formula & case & functional & remark & result \\
\hline
polar orthorhombic (Pca21) ZrO2 with Al on 12.5% of the cation sites and compensating vacancies on 3.12% of the O sites, with the dopants filling adjacent cation planes in turn, normal to the polar phase's a axis & stress-free, Zr28Al4O62 cell & HSE06 on r²SCAN+rVV10 geometries & not checked against measurements; the polar phase is strongly distorted & calculated energy gap (counting any defect levels) 5.3 eV \\
tetragonal (P42/nmc) Hf0.5Zr0.5O2 with Pr on 18.8% of the cation sites and compensating vacancies on 4.69% of the O sites & stress-free, one quasi-random Hf13Zr13Pr6O61 cell & HSE06 on r²SCAN+rVV10 geometries & not checked against measurements; the tetragonal cell is distorted, and is tetragonal only on average; nearer to cubic than to tetragonal; 4f levels left out & calculated energy gap (counting any defect levels) 5.3 eV \\
perovskite SrHfO3 with 1 La for Sr and 1 K for Sr in 8 formula units & lowest arrangement found, stress-free, space group Pm & r²SCAN+rVV10 & not checked against measurements & calculated energy gap 4.8 eV \\
AbA–BcB stacking of bilayer MoSSe with its Se-Mo-S sheets in Se-to-Se contact & under -2% biaxial strain, stacking listed bottom to top, anions in uppercase & HSE06 on r²SCAN+rVV10 geometries & not checked against measurements & calculated energy gap 2.0 eV \\
wz-Al$_{0.75}$Sc$_{0.25}$N containing substitutional C and O at anion-site fractions of 2.08% and 2.08%, respectively & zero stress, one Al$_{36}$Sc$_{12}$CN$_{46}$O SQS supercell, best unconstrained minimum-energy path found for switching 48 f.u. & HSE06 on r²SCAN+rVV10 geometries & - & calculated energy gap (at the transition state) 3.8 eV \\
two-layer MgCl$_2$ with antiparallel alignment and atomic planes ordered AbC AcB from bottom to top & stacking listed bottom to top, anions in uppercase & rev-vdW-DF2 & not checked against measurements & calculated energy gap 5.8 eV \\
HfO$_2$ in the tetragonal P42/nmc structure with Eu replacing 18.8% of the cations, charge-balanced by vacancies on 4.69% of the O sites & no applied stress, one SQS realization with cell contents Hf$_{26}$Eu$_6$O$_{61}$ & HSE06 hybrid DFT & not checked against measurements; the tetragonal cell is distorted, and is tetragonal only on average; nearer to cubic than to tetragonal; 4f levels left out & calculated energy gap (counting any defect levels) 5.8 eV \\
a bilayer of GaSe-type Ga2SSe (S-Ga-Ga-Se from the bottom) on GaS in AbbA CaaC stacking & sites lettered from the bottom, anions in capitals, strained to a common lattice & HSE06 on r²SCAN+rVV10 geometries & not checked against measurements & calculated energy gap 2.8 eV \\
zinc-blende ZnO doped with 8.33% Li on the cation sublattice and compensated by 4.17% vacancies on the O sublattice & no applied stress, one SQS realization with cell contents Zn$_{44}$Li$_4$O$_{46}$ & HSE06 on r²SCAN+rVV10 geometries & this method missed its lab check & calculated energy gap (counting any defect levels) 2.4 eV \\
one-layer AlGaSe$_2$Te sheet isostructural with α-In$_2$Se$_3$, atomic layers Se-Al-Te-Ga-Se counted from the bottom & polar start, lower cation fourfold and upper cation sixfold coordinated, relaxed & HSE06 on r²SCAN+rVV10 geometries & not checked against measurements; the polar form is unstable; another form is lower than the polar one & calculated energy gap 0.5 eV \\
Mg and W co-doped wurtzite GaN (12.5% and 4.17% of cation sites, respectively) & zero stress, one Ga$_{40}$Mg$_6$W$_2$N$_{48}$ SQS supercell, best unconstrained minimum-energy path found for switching 48 f.u. & HSE06 on r²SCAN+rVV10 geometries & - & calculated energy gap (at the transition state) 2.4 eV \\
Y/Mo co-doped tetragonal Hf$_{0.5}$Zr$_{0.5}$O$_2$ (P42/nmc) with 12.5% Y and 6.25% Mo on the cation sites & no applied stress, one SQS realization with cell contents Hf$_{13}$Zr$_{13}$Y$_4$Mo$_2$O$_{64}$ & HSE06 hybrid DFT & not checked against measurements; the tetragonal cell is distorted, and is tetragonal only on average & calculated energy gap (counting any defect levels) 3.8 eV \\
perovskite SrTiO3 with 2 Ba for Sr and 2 Zr for Ti in 8 formula units & one quasi-random cell, stress-free, space group Cc & HSE06 on r²SCAN+rVV10 geometries & not checked against measurements & calculated energy gap 3.9 eV \\
centrosymmetric orthorhombic (Pbcn) HfO$_2$ with Al dopants on 9.38% and V dopants on 9.38% of the metal sites & no applied stress, one SQS realization with cell contents Hf$_{26}$Al$_3$V$_3$O$_{64}$ & r2SCAN meta-GGA & not checked against measurements & calculated energy gap (counting any defect levels) 2.2 eV \\
P42/nmc-phase Hf$_{0.5}$Zr$_{0.5}$O$_2$ whose cation sites are 12.5% Gd and whose anion sites are 6.25% F & no applied stress, one SQS realization with cell contents Hf$_{14}$Zr$_{14}$Gd$_4$O$_{60}$F$_4$ & HSE06 hybrid DFT & not checked against measurements; the tetragonal cell is distorted, and is tetragonal only on average; 4f levels left out & calculated energy gap (counting any defect levels) 5.8 eV \\
Ga/V co-doped tetragonal ZrO$_2$ (P42/nmc) with 6.25% Ga and 6.25% V on the cation sites & no applied stress, one SQS realization with cell contents Zr$_{28}$Ga$_2$V$_2$O$_{64}$ & HSE06 on r²SCAN+rVV10 geometries & not checked against measurements; the tetragonal cell is distorted, and is tetragonal only on average & calculated energy gap (counting any defect levels) 4.0 eV \\
sphalerite-structure AlN:(Ca,Ge) with 16.7 at.% Ca and 16.7 at.% Ge relative to all cations & no applied stress, one SQS realization with cell contents Al$_{32}$Ca$_8$Ge$_8$N$_{48}$ & r²SCAN+rVV10 & the same calculation in HSE06 missed its lab check & calculated energy gap (counting any defect levels) 2.3 eV \\
polar o-Hf$_{0.25}$Zr$_{0.75}$O$_2$ with 12.5% of the cations replaced by Sc and 3.12% of the O sites left vacant as compensation & no applied stress, one SQS realization with cell contents Zr$_{21}$Hf$_7$Sc$_4$O$_{62}$ & HSE06 on r²SCAN+rVV10 geometries & not checked against measurements & calculated energy gap (counting any defect levels) 5.2 eV \\
single SiS sheet adopting the SnS crystal structure & optimized from a polar starting geometry & HSE06 on r²SCAN+rVV10 geometries & not checked against measurements; another form is lower than the polar one & calculated energy gap 2.1 eV \\
α-In$_2$Se$_3$-type Al$_2$S$_2$Se QL, atomic order S-Al-S-Al-Se (bottom first) & polar form = fourfold metal below, reversed form = fourfold metal above, evaluated at the polar form's lattice & PBEsol with spin-orbit coupling & not checked against measurements & calculated energy gap 2.3 eV \\
sphalerite-structure GaN:(Zn,Sn) with 8.33 at.% Zn and 8.33 at.% Sn relative to all cations & no applied stress, one SQS realization with cell contents Ga$_{40}$Zn$_4$Sn$_4$N$_{48}$ & r2SCAN meta-GGA & the same calculation in HSE06 missed its lab check & calculated energy gap (counting any defect levels) 1.2 eV \\
a bilayer of α-In2Se3-type In2S3 (fourfold side up) on α-In2Se3-type In2S3 (fourfold side down) in AbBcA BaCcB stacking & at -2% biaxial strain, sites lettered from the bottom, anions in capitals & optB86b-vdW & not checked against measurements; a layer's own planes slip at some shifts, so it may keep its form only by symmetry & calculated energy gap 1.0 eV \\
polar orthorhombic (Pca21) ZrO2 with Sr on 6.25% of the cation sites and compensating vacancies on 3.12% of the O sites & (001) film at +2% biaxial strain, one quasi-random Zr30Sr2O62 cell, lowest unconstrained path found for polarization reversal in 32 formula units & HSE06 on r²SCAN+rVV10 geometries & - & calculated energy gap (at the transition state) 5.1 eV \\
Zn and Ge co-doped wurtzite AlN (12.5% and 12.5% of cation sites, respectively) & unstressed, one Al$_{36}$Zn$_6$Ge$_6$N$_{48}$ SQS, uniform polarity inversion across the flat-layer hexagonal state & HSE06 on r²SCAN+rVV10 geometries & - & calculated energy gap (at the transition state) 2.6 eV \\